Simulation summary

formula & symmetry & system & functional & remark & result \\
\hline
Mo(C$_6$H$_6$)$_2$ on H-precovered Mo(110) (11.4 H/nm²) & - & 1.75 nm² surface supercell & rev-vdW-DF2 & this method missed its lab check on clean surfaces & adsorption energy E$_{ads}$ (negative = bound) -1.68 eV; change in adsorbate binding energy from the clean surface (positive = weakened, negative = strengthened) 0.35 eV \\
splitting of a free IrCl(OH) molecule into neutral Ir(OH) and Cl fragments & - & - & r²SCAN-D4//ωB97X-D3(BJ) & not checked against measurements & bond strength (BDE, 0 K) 4.20 eV \\
hexagonal ZrBr$_3$ & P6$_3$/mcm, No. 193 & - & rev-vdW-DF2 & has imaginary modes; open d shells are described poorly without a U & d$_{min}$(Br-Zr) 2.700 Å; shortest Zr-Zr interatomic distance 3.096 Å \\
the aqueous cleavage of the Hf-O bond of Hf(OH)3-OHf(OH)3 (a cluster model of HfO2) by F⁻ & - & no further explicit waters, etchant at 1 mol/L, a path on which the metal first binds the new group & PBE0-D3(BJ)/SMD//B3LYP-D4 & this method missed its lab check; includes the metal's uptake of water; the metal may hold too few waters; with so few waters the separated reactants lie too high, so the etchant seems too reactive; forms with a further bridge, which can be much lower, were left out & Gibbs energy ΔG of the post-reactive complex relative to the reactants at infinite separation (25 °C) -9.3 kJ/mol \\
amorphous InZnO_x (In/Zn = 5/1) & - & 12 Zn atoms, pristine, quenched model 2 & r²SCAN with semicore states & such values missed their lab check; a learned potential made the glass & ⁶⁷Zn C_Q magnitude averaged over all sites 20.0 MHz; average absolute nuclear quadrupole coupling constant (C_Q) of ⁶⁷Zn for the 8 sites with 4-fold oxygen coordination 20.4 MHz; average absolute nuclear quadrupole coupling constant (C_Q) of ⁶⁷Zn for the 4 sites with 5-fold oxygen coordination 19.1 MHz \\
α-cristobalite SiO$_2$(101) surface with 4.9 single silanol groups per nm² & - & C atom (bonded to 2 H, O and C; one of 5 alike) of intact adsorbed Nb(OEt)5, at a coverage of 0.61/nm² & PBEsol ΔSCF on r²SCAN+rVV10 geometries & not checked against measurements & core-level C 1s binding-energy shift (relative to C bonded to 2 H, O and C in gaseous Nb(OEt)5) -0.20 eV \\
loss of one Cl atom from adsorbed SiCl$_2$OH to the surface, forming SiClOH* and Cl*, on Si-terminated Mo$_3$Si(110) & - & - & rev-vdW-DF2 & - & length of the breaking Si-Cl bond in the transition state 2.63 Å; magnitude of the TS imaginary frequency with the slab atoms held fixed 110 1/cm; net adsorbate charge at the transition state from Bader analysis -0.69 e; ZPE correction to the forward barrier 0.00 eV \\
cubic CoSi$_2$ & Fm$\bar{3}$m, No. 225 & sodium atom occupying a silicon lattice site, rich limits from the elemental reference phases or the onset of spontaneous vacancy formation, neglecting secondary compound phases & DFT (r2SCAN) & not checked against measurements & dissolution energy of Na from bulk Na (Co-rich) 2.89 eV; dissolution energy of Na from bulk Na (Si-rich) 3.51 eV \\
amorphous InZnO_x (In/Zn = 1/2) & - & O atom (bonded to 1 In and 3 Zn at 1.88 to 2.09 Å), pristine, quenched model 2 & r²SCAN with semicore states & such values missed their lab check; a learned potential made the glass & ¹⁷O quadrupole coupling C_Q (eQV_zz/h) 2.31 MHz \\
a single W adatom on W(110) with Zn in a quarter of its top layer & - & - & transition-state theory on r²SCAN+rVV10 & not checked against measurements; the added element's arrangement is assumed & per-path rate constant for hopping in the lowest-barrier direction at 25 °C 1.2e-19 s⁻¹; per-path rate constant for hopping in the lowest-barrier direction at 100 °C 2.3e-13 s⁻¹; per-path rate constant for hopping in the lowest-barrier direction at 250 °C 3.4e-06 s⁻¹; per-path rate constant for hopping in the lowest-barrier direction at 400 °C 0.032 s⁻¹ \\
P21/c-phase ZrO$_2$ with 3.12% of the cation sites taken by Sc and 1.56% of the anion sites taken by Cl & - & zero pressure, one Zr$_{31}$ScO$_{63}$Cl SQS & r²SCAN+rVV10 & - & monoclinic angle β 99.0 deg; volume per cation site 35.04 Å3 \\
non-crystalline In–Ga–Zn oxide with [In]:[Ga]:[Zn] = 2:1:1 & - & In atom (bonded to 6 O; 3.87 Å from the defect) at an O vacancy holding two H (charge 0; as two H on metals; the missing O was bonded to 2 Ga and 1 Zn; nearest metals Ga at 1.9 Å, Zn at 1.9 Å, Ga at 2.2 Å, Ga at 2.8 Å and In at 3.6 Å) & DFT (r2SCAN) & not checked against measurements; a learned potential made the glass; includes a lasting rearrangement of the glass; with the core hole its sign may differ & initial-state ΔBE(In 1s) vs. the In mean in the defect-free film -0.45 eV; initial-state ΔBE(In 1s) vs. the same atom without the defect 0.04 eV \\
rutile TiO$_2$ with 2 Ti replaced by Al and 1 oxygen vacancy in a supercell of 16 formula units & - & film orientation: (100), in-plane lattice: clamped to RuO$_2$, space group: P1, configuration: lowest in energy found, axes: ideal rutile cell & DFT-LDA & not checked against measurements; the rutile cell can't hold a distortion that may lower it; undoped rutile TiO2 comes out much too soft; includes local shifts around the defects & average polar displacement of Ti along a 0.041 Å; average polar shift of Ti in the b direction 0.040 Å; c component of the average Ti polar displacement 0.102 Å \\
3C-SiC & - & tantalum atom occupying a carbon lattice site, q = +3, Ta relaxed into a vacancy–Ta_i-like complex, phonon–electron scattering omitted, n$_{def}$ = 1 × 10^20 cm^-3 & PBEsol (partly with r²SCAN force constants) + T-matrix and Boltzmann transport & the same calculation in r2SCAN missed its lab check on dopants that give free carriers; the defect's scattering is probably a little low; may not be converged in the phonon mesh & k$_L$ (T = 200 K) 128 W/(m K); k$_L$ (T = 400 K) 89.5 W/(m K); k$_L$ (T = 600 K) 71.2 W/(m K) \\
amorphous Ga2O3 & - & Ga atom (with a share of the trapped electrons; neighbours O at 1.88, 1.91 and 1.95 Å; nearest metal Ga at 2.51 Å; 3.58 Å from the defect) at interstitial H (charge -1; as a hydroxyl; nearest metals Ga at 2.4 Å, Ga at 2.6 Å, Ga at 2.7 Å, Ga at 2.8 Å and Ga at 2.9 Å) & HSE06 on r²SCAN geometries & such values missed their lab check; a learned potential made the glass; metals trap two of the electrons, and in HSE06 such forms are almost never as stable as charge +1; includes a lasting rearrangement of the glass; the sign means little, as η is near 1 & gallium-71 quadrupolar coupling C_Q 25.7 MHz; asymmetry parameter η of the electric field gradient tensor 0.99 \\
zinc-blende Ge$_{0.5}$Si$_{0.5}$ & - & interstitial oxygen atom, ordered structure, neutral charge state & hybrid DFT (HSE06) & from a small supercell, whose images affect the defect strongly; rough, as an atom is too loosely held to be harmonic & spring constant for stretching between oxygen and the closest silicon atom 29.8 eV/Å²; spring constant for stretching between oxygen and the closest germanium atom 19.4 eV/Å²; k$_{stretch}$(O–Ge) for the 2nd closest Ge atom to O 1.6 eV/Å²; k$_{stretch}$(O–Si) for the 2nd closest Si atom to O 1.1 eV/Å²; O–Si stretching force constant for the 3rd nearest Si atom 1.0 eV/Å² \\
hexagonal AlN & P6$_3$mc, No. 186 & Cd on Al's site at the I1 stacking fault on (0001), charge state -1 & DFT (r2SCAN) & not checked against measurements & dopant segregation energy at the site closest to the fault plane, taken from the side of the polar fault with the lower dopant energy, negative values meaning segregation is favored 0.097 eV; minimum segregation energy over sites near the planar fault, for the side of the polar fault on which the defect has the lower energy, negative if bound to the fault -0.063 eV \\
a-SiOCN (11 at.% H, Si$_{40}$O$_{40}$N$_{18}$C$_{10}$H$_{14}$ supercell) & - & reaction Si-O + HF → Si-F + H-O of one molecule with one Si-O bond, at one 1.66 Å bond picked as typical, with the attacked Si bonded to 2 O, 1 N and 1 C, and the leaving O to 2 Si at an angle of 120° to the bond, in the product & r²SCAN+rVV10 & the glass is a bond-switching model; the attacked bond doesn't fully break & Si(attacked)–O(leaving) distance 1.87 Å; separation between the Si under attack and the incoming molecule's F 1.67 Å; distance of the transferred hydrogen atom from the molecule's fluorine atom 2.43 Å; distance of the transferred hydrogen atom from the leaving oxygen atom 0.98 Å \\
aqueous Si(NH$_2$)$_3$-N(CH$_3$)$_2$ + HF reaction (Si–N cleavage, SiCN cluster model) & - & extra explicit waters: 3, etchant: 1 M, mechanism: associative & LC-ωPBE-D3(BJ)/SMD//B3LYP-D4 & this method missed its lab check & free energy of the pre-reaction complex with respect to the isolated reactants at 25 °C -36.0 kJ/mol; activation free energy from the separated reactants to the first transition state (Si–F bond formation) at 25 °C -9.1 kJ/mol; Gibbs free energy of the intermediate (adduct) relative to the separated reactants at 25 °C -56.1 kJ/mol; Gibbs energy at 25 °C of the second transition state, where the silicon–nitrogen bond breaks, referenced to infinitely separated reactants -42.5 kJ/mol; Gibbs energy ΔG of the post-reactive complex relative to the reactants at infinite separation (25 °C) -98.7 kJ/mol \\
monoclinic HfO$_2$ & P2$_1$/c, No. 14 & nitrogen atom occupying an oxygen lattice site neighboring a titanium atom occupying a hafnium lattice site, energetically preferred configuration in each charge state & DFT (r2SCAN) & not checked against measurements & V$_{rel}$ (q = +3, E$_F$ = VBM) -0.5 Å3; trace of the relaxation volume tensor for q = +3, E$_F$ at the CBM 2.1 Å3; slope of defect formation energy vs. (001) biaxial tensile strain, charge state +3, Fermi level at VBM 34 meV/%; slope of defect formation energy vs. tensile strain, uniaxial stress along [100], charge +3, Fermi level at the valence band edge 43 meV/% \\
rhombohedral LaAlO3 & R-3c & Sb on La's site, in the growth that favours it most, with chemical potentials relative to the elements of 0 eV for Sb and -6.18 eV for La & r²SCAN with HSE06 band edges & not checked against measurements & formation energy at the VBM for charge state +2 -1.40 eV; formation energy at the VBM for charge state +1 0.19 eV; formation energy at the VBM for charge state 0 1.38 eV; formation energy (E$_F$ = E$_g$/2) 1.38 eV \\
dissociation of an isolated AlCl2(NSi2H6) molecule into AlCl(NSi2H6) and Cl⁻ upon capture of a free electron & - & - & r²SCAN-D4//ωB97X-D3(BJ) & not checked against measurements & thermochemical reaction threshold ΔE(0 K) 1.37 eV \\
rhombohedral ZnInGaO$_4$ & R3m, No. 160 & phosphorus atom occupying an oxygen lattice site, ordered cell, site: O (nearest neighbors 3 Ga, 1 Zn), charge state: +1, P off-site after relaxation, defect conc.: 1e20 cm^-3, carrier scattering excluded & HSE06 (partly with r²SCAN force constants) + T-matrix and Boltzmann transport & the same calculation in r2SCAN missed its lab check on dopants that give free carriers; the defect's scattering is probably a little low; the real, disordered material conducts heat much less well & average phonon-defect scattering rate at 0.5 THz 0.047 ns⁻¹; average phonon-defect scattering rate at 1 THz 0.98 ns⁻¹; average phonon-defect scattering rate at 1.5 THz 8.0 ns⁻¹; average phonon-defect scattering rate at 2 THz 60 ns⁻¹; average phonon-defect scattering rate at 3 THz 77 ns⁻¹; average phonon-defect scattering rate at 4 THz 120 ns⁻¹ \\
unsupported (101) nanosheet comprising 12 cationic layers of orthorhombic Pca21-ZrO$_2$ & - & polarization along c, 1 F⁻ adsorbed on the positive surface and 1 O replaced by F on the negative surface per 37 Å² cell & r²SCAN+rVV10 & not checked against measurements & mean bond length of F bound to 1 cation (at the polarization's negative face) 1.92 Å; mean Bader charge of F bound to 1 cation (at the polarization's negative face) -0.71 e; ⟨M–O⟩ bond length of 3-coordinated O at the negative polar (P⁻) termination 2.13 Å; mean Bader charge on O atoms coordinated to 3 cations on the negatively poled surface -1.32 e \\
the reaction 2 Sc(MeCp)3(g) + Al(N(CH3)2)3(g) → Sc2Al(s) + 6 cyclo[C(CH2)CHCHCHCH](g) + 3/2 C2H2(g) + 3 HCN(g) + 9 H2(g) & - & - & r²SCAN+rVV10//rev-vdW-DF2 & this method missed its lab check, putting depositions too far uphill & ΔE$_{rxn}$ (electronic) 27.40 eV; reaction Gibbs energy at 200 °C with all gaseous species at partial pressures of 1 bar 13.49 eV; reaction Gibbs energy at 300 °C with all gaseous species at partial pressures of 1 bar 11.14 eV; reaction Gibbs energy at 400 °C with all gaseous species at partial pressures of 1 bar 8.76 eV \\
gas-phase dissociative electron attachment e⁻ + SiH3(nPr) → SiH2(nPr)⁻ + H & - & - & CCSD(T)//ωB97X-D3(BJ) & not checked against measurements & thermochemical reaction threshold ΔE(0 K) 2.68 eV \\
Ni5Al3 & Cmmm & randomly placed Al vacancies, 6.2 per 100 lattice sites, or 17% of the Al sites & DFT (PBEsol) & - & D$_{calc}$ 6.91 g/cc; ΔV/V$_0$ vs. the defect-free crystal with equal site count (uncertainty ≥ 0.5 percentage points) -3.8 % \\
single Fe atom on free-standing 1H-MoS$_2$ monolayer with a double O_S substitution at one S column & - & transition state for permeation through the layer & r²SCAN+rVV10 & - & atom-to-midplane distance of the sheet 0.83 Å; Fe Bader charge 0.89 e; Hirshfeld moment on Fe 2.53 μB; net magnetic moment (spin) 2 μB; shortest Fe–O interatomic distance 1.89 Å; shortest Fe–Mo interatomic distance 2.25 Å \\
clean Ru(0001) surface & - & C atom (bonded to 3 H and Al, and to Ru of the surface; one of 2 alike) of intact adsorbed AlMe2Cl, at a coverage of 0.99/nm² & PBEsol ΔSCF on r²SCAN+rVV10 geometries & its lab check passed, but had no case like this; at best metastable, as a reacted form is lower & C 1s core-electron binding energy (CEBE) from E$_F$ on a scale anchored to one measured line 283.46 eV \\
a 4-layer stack of MoS2 in AbA BcB CbC BcB stacking & - & sites lettered from the bottom, anions in capitals & optB86b-vdW & not checked against measurements & van der Waals gap between the facing atomic planes of layers 1 and 2 from the bottom 3.039 Å; van der Waals gap between the facing atomic planes of layers 2 and 3 from the bottom 3.058 Å; van der Waals gap between the facing atomic planes of layers 3 and 4 from the bottom 3.059 Å \\
electron-impact fragmentation of Co(CO)(NO)(N2) gas into the anion Co(NO)(N2)⁻ and the cation CO⁺ & - & - & r²SCAN-D4//ωB97X-D3(BJ) & not checked against measurements & thermochemical reaction threshold ΔE(0 K) 14.25 eV \\
Ti substituting for Al at the Σ3 (112)[1$\bar{1}$0] symmetric tilt grain boundary in CsCl-type RuAl & - & solute concentration per unit boundary area: 1.15 nm⁻² & PBEsol + Landauer transport & the same calculation in r2SCAN missed its lab check on pure metals' clean boundaries; may not be converged & increase in resistance-area product over the clean boundary 0.018 fΩ m²; specific resistance 0.640 fΩ m²; average reflection probability R 46.7 %; area-normalized Landauer conductance 0.7286 ×10¹⁵ S/m² \\